Simulation summary

With HSE, we obtain for C_N (next to 3 Cr and 3 Nb) in Cr2NbMoN4 [P3m1] (1 out of 16) (remark: doubtful: it includes the strain energy of another functional's geometry) a ΔE_sub of 0.99 eV.
With r2SCAN+SOC, we obtain for P substituting for Sb in BaMg2SbBi [P3m1] (1 in 9) a ΔE_sub of -0.07 eV.
Calculations on P_S in Cu2GeS2Te [Imm2] (1 out of 10) with GGA-PBEsol yield a ΔE_sub of 0.90 eV.
Calculations on Si_As in BaMgAsF [P4/nmm] (1 out of 8) with r²SCAN yield a ΔE_sub of 2.96 eV.
With GGA-PBEsol, we obtain for As_Se in Cd2SeTe [Pmc21] (1 out of 8) a ΔE_sub of 1.86 eV.
Calculations on Hf_Co in PdCoO2 delafossite (1 out of 7) with HSE yield a ΔE_sub of -4.31 eV.
With r2SCAN+D3(BJ), we obtain for S substituting for N (next to 3 Ta and 3 Ti) in Ti3TaAl2N2 [P3m1] (1 in 8) a ΔE_sub of 3.09 eV.
With r²SCAN, we obtain for Ga substituting for Zn (site 2 of 8) in Zn8S3Se4Te [P3m1] (1 in 24) a ΔE_sub of 1.75 eV.
Calculations on H substituting for O (4-fold site) in NiCu3O6 [Cmmm] (1 in 18) with GGA-PBEsol (remark: doubtful) yield a ΔE_sub of 1.27 eV.
Calculations on Cl substituting for O (4-fold site) in RbFeS2O8 [P-3] (1 in 24) with r2SCAN+rVV10 (remark: not the ground state) yield a ΔE_sub of 2.21 eV.
Calculations on Ga_Pd in Cu3Au-type Pd3Sn (1 out of 24) with GGA-PBEsol yield a ΔE_sub of 0.03 eV.
With MACE-MPA-0 (machine-learned potential), we obtain for Pb_As in γ-SrRh2As2 (1 out of 10) a ΔE_sub of 1.08 eV.